A (100)-cut slab of Hf₃Si (about 11 Å thick, with zirconium in place of the outermost hafnium) was studied in DFT-PBEsol, where its work function φ equals 3.7 eV. The neutral S self-interstitial (Sᵢ) in Cd₅STe₆Zn₂ [P1, #1] (28-atom supercell) was studied in DFT-r2SCAN, where its maximum atomic displacement in the host lattice equals 0.958 Å. Within DSH, a neutral N-on-Zn antisite (4-fold site) in Zn2GeSiN4 [Pm] (32-atom cell) is found to have a calculated maximum bandgap in the neighbourhood of the Fermi energy of 2.848 eV, a calculated E_LUMO − E_HOMO of 2.848 eV, a total spin magnetic moment of the cell of 1 μ_B and a maximum spin magnetic moment on a single atom of 0.435 μ_B. Within r2SCAN+SOC, a (110)-oriented Ta₂Ti surface [I4/mmm, #139] (d_slab = 11.6 Å) is found to have an E_surf of 2.3 J/m^2. Ag substituting for Mg (site 2 of 6) in Mg3ZnO4 [R3m] (5.56% Ag) was studied in DFT-r2SCAN, where its total spin magnetic moment of the cell equals 1 μ_B and its maximum spin magnetic moment on a single atom equals 0.382 μ_B. Al-site Ga (Ga_{Al}) in AlCoCuNi [F-43m, #216] (sublattice concentration 1/8) was studied in PET-MAD-S 1.6 (machine-learned potential), where its ΔE_sub equals 0.4 eV. Within HSE12, the (10-10) surface of K2MnGeF6 [R-3] (7.0 Å film) is found to have a net magnetization of 0.5 μB/atom. A neutral Sr vacancy in SrCa2YSe4 [P2/m] (32-atom cell, from the pure elements) was studied in MS-B86bl (remark: doubtful: it includes the strain energy of another functional's geometry), where its E_f equals 1.3 eV. Cu-site Ag (Ag_{Cu}) in CuIn₄Ir [Fmmm, #69] (sublattice concentration 1/4) was studied in DFT-PBEsol, where its density of electronic states g(E) within roughly 0.4 eV on either side of the Fermi level equals 0.507 states/eV per atom. Cu substituting for Ni in Li2NiO6I [R3] (1 in 4) was studied in DFT-PBEsol (remark: doubtful: the cell isn't fully relaxed), where its density of electronic states g(E) within roughly 0.4 eV on either side of the Fermi level equals 0.296 states/eV per atom, its DOS spin polarization near E_F equals 57.16 %, its total spin magnetic moment of the cell equals 1 μ_B and its maximum spin magnetic moment on a single atom equals 0.758 μ_B. Within DFT-PBEsol, a (110)-oriented MoO₆Ra₂Y surface [Fm-3m, #225] (d_slab = 11.9 Å) is found to have an E_surf of 1.2 J/m^2. A neutral N interstitial defect (Nᵢ) in Al₅NbNiRu₅ [I-4m2, #119] (24-atom supercell) was studied in DFT-r2SCAN, where its density of electronic states g(E) within roughly 0.4 eV on either side of the Fermi level equals 0.228 states/eV per atom. Within MACE-MPA-0 (machine-learned potential), CuMg₃Sc₄ [P4/mmm, #123] (remark: without LO-TO splitting) is found to have a maximum zone-center phonon frequency (no LO-TO splitting) of 228 cm-1. Within PET-OMat-S (machine-learned potential), Sc2Au3In [P-3m1] is found to have a stiffness matrix element C44 of 21.83 GPa, a VRH Poisson's ratio of 0.372, a polycrystalline P-wave velocity of 3.401 km s⁻¹, a transverse wave speed c_T in a polycrystalline solid of 1.536 km s⁻¹ and a Debye temperature from elastic wave velocities of 190.7 K. Within HSEsol, a (100)-oriented Ge₂NiSr surface [Cmmm, #65] (d_slab = 4.1 Å) is found to have a density of electronic states g(E) within roughly 0.2 eV on either side of the Fermi level of 0.361 states/eV per atom. C-site B (B_{C}) (site 1 of 2) in CGeSi [Cm, #8] (sublattice concentration 1/12) was studied in DFT-PBEsol, where its density of electronic states g(E) within roughly 0.4 eV on either side of the Fermi level equals 0.162 states/eV per atom.